a-HfO2 slab with 6.7 surface OH per nm², reaction C8H11O3Si* + H* → C8H12O3Si at a full inhibitor layer of trimethoxy(phenyl)silane (bound by SiPh(OMe)3 + H* → SiC8H11O2* + CH4O; 2.5 per nm²), 1.19 nm² cell | transition-state theory on HSE06-D3(BJ)//r²SCAN+rVV10 (remark: r2SCAN+rVV10 missed its lab check on layers' densities and losses; one patch of a glass that a learned potential made; with estimated vibrations) | Arrhenius activation energy of desorption of the gaseous product (250 °C): 1.40 eV | log10 of the rate constant of desorption of the gaseous product in s⁻¹ (250 °C): 6.8
α-cristobalite SiO2(101) with 4.9 single silanols per nm², reaction O-H* + Hf(MeCp)2Me(OMe) → O-Hf(MeCp)2Me* + MeOH (Hf(MeCp)2Me(OMe) = methoxo(methyl)bis(methylcyclopentadienyl)hafnium), 1.63 nm² cell, gas at 10 Pa | transition-state theory on ωB97M-V//r²SCAN+rVV10 (remark: r2SCAN+rVV10 missed its lab check on sticking probabilities) | log10 of the net rate per site in s⁻¹, ignoring competing reactions (150 °C): 3.9 | log10 of the net rate per site in s⁻¹, ignoring competing reactions (250 °C): 2.6 | log10 of the net rate per site in s⁻¹, ignoring competing reactions (350 °C): 1.5 | log10 of the net rate per site in s⁻¹, ignoring competing reactions (450 °C): 0.6